Simulation summary

We ran r²SCAN on HSE06 geometries on a defect pair of Cl replacing O and Ga replacing Al (ClO–GaAl) in α-Al2O3 (charge 0, spin 1/2, about C1 symmetry, nucleus: Al with 5 O at 1.78 to 2.00 Å and 1 Cl at 2.13 Å, 4.18 Å from the atom with the most spin) (remark: this charge is never the stable one; the isotropic part lacks core polarization) and found that its isotropic hyperfine parameter a for ²⁷Al is 12.0 MHz and its axial part b of the aluminum-27 hyperfine interaction (A∥ = A_iso + 2b) is 0.63 MHz.
When a defect pair of Ge replacing Al and Y replacing Al (GeAl–YAl) in wurtzite AlN [P63mc, No. 186] (charge 0, spin 1/2, about C1 symmetry, nucleus: Al with 4 N at 1.83 to 1.91 Å, 3.19 Å from the atom with the most spin) is calculated with r²SCAN on HSE06 geometries (remark: this charge is never the stable one; the isotropic part lacks core polarization), the isotropic hyperfine parameter a for ²⁷Al is 11.6 MHz and the axial part b of the aluminum-27 hyperfine interaction (A∥ = A_iso + 2b) is 1.38 MHz.